Computed values

Calculations on NaRuO2F2 (P-421c) with a study of an altermagnet's splitting in HSE06 (with r2SCAN's k-mesh correction) (remark: from a coarse k-mesh) yield a HSE06 mean altermagnetic band splitting of 0.143 eV.
Calculations on LiV8O12 (Cc) with a study of an altermagnet's splitting in HSE06 (with r2SCAN+U's k-mesh correction) (remark: from a coarse k-mesh) yield a HSE06 mean altermagnetic band splitting of 0.050 eV.
Calculations on Cu2ZnO3 (F222) with a test of r2SCAN+U's magnetic order (no splitting calculated) (remark: not an altermagnet) yield a HSE06 mean altermagnetic band splitting of 0.000 eV.
Calculations on alpha-BiFeO3 with DFT-HSE06 yield a HSE06 mean altermagnetic band splitting of 0.058 eV.
With DFT-HSE06, we obtain for BiMnSiO5 (C2/c) a HSE06 mean altermagnetic band splitting of 0.055 eV.
With DFT-HSE06, we obtain for Ni2MnF6 (P42/mnm) a HSE06 mean altermagnetic band splitting of 0.056 eV.
Calculations on Y8MnFe4Sc2GaO24 (Cc) with DFT-HSE06 yield a HSE06 mean altermagnetic band splitting of 0.140 eV.
With a test of r2SCAN+U's magnetic order (no splitting calculated), we obtain for MnNbO4 (I41md) a HSE06 mean altermagnetic band splitting of 0.000 eV.
Calculations on γ-MnO(OH) (P21/c) with a test of r2SCAN+U's magnetic order (no splitting calculated) yield a HSE06 mean altermagnetic band splitting of 0.000 eV.
With a test of r2SCAN+U's magnetic order (no splitting calculated), we obtain for Ga4VO8 (C2/m) (remark: not an altermagnet) a HSE06 mean altermagnetic band splitting of 0.000 eV.
Calculations on NiOs2O6 (P42/mnm) with DFT-HSE06 yield a HSE06 mean altermagnetic band splitting of 0.056 eV.
With a test of r2SCAN's magnetic order (no splitting calculated), we obtain for Cr2S3 (R-3c) a HSE06 mean altermagnetic band splitting of 0.000 eV.
With a test of r2SCAN+U's magnetic order (no splitting calculated), we obtain for Ni6FeO7 (R-3) (remark: not an altermagnet) a HSE06 mean altermagnetic band splitting of 0.000 eV.
With DFT-HSE06, we obtain for SrFe2O4 (P21) a HSE06 mean altermagnetic band splitting of 0.015 eV.
Calculations on CoBr2 (Pna21) with DFT-HSE06 yield a HSE06 mean altermagnetic band splitting of 0.022 eV.
With a test of r2SCAN's magnetic order (no splitting calculated), we obtain for Ba2SmOsO6 (Fm-3m) a HSE06 mean altermagnetic band splitting of 0.000 eV.
With a test of r2SCAN's magnetic order (no splitting calculated), we obtain for InOsO4 (Pnc2) (remark: not an altermagnet) a HSE06 mean altermagnetic band splitting of 0.000 eV.
With DFT-HSE06, we obtain for CrSbO4 (Pna21) a HSE06 mean altermagnetic band splitting of 0.022 eV.
With a study of an altermagnet's splitting in HSE06 (with r2SCAN+U's k-mesh correction), we obtain for MnO2 (I4/m) (remark: from a coarse k-mesh) a HSE06 mean altermagnetic band splitting of 0.077 eV.
With a test of r2SCAN+U's magnetic order (no splitting calculated), we obtain for rutile MoO2 (remark: not an altermagnet) a HSE06 mean altermagnetic band splitting of 0.000 eV.
Calculations on Cu3BeO4 (P42/mmc) with a study of an altermagnet's splitting in HSE06 (with r2SCAN+U's k-mesh correction) (remark: from a coarse k-mesh) yield a HSE06 mean altermagnetic band splitting of 0.378 eV.
Calculations on KMnMoO4F (Pna21) with a test of r2SCAN's magnetic order (no splitting calculated) (remark: not an altermagnet) yield a HSE06 mean altermagnetic band splitting of 0.000 eV.
Calculations on Sr2N2S (I41/amd) with DFT-HSE06 yield a HSE06 mean altermagnetic band splitting of 0.065 eV.
With a test of r2SCAN+U's magnetic order (no splitting calculated), we obtain for Ti2RuO6 (P42/mnm) (remark: not an altermagnet) a HSE06 mean altermagnetic band splitting of 0.000 eV.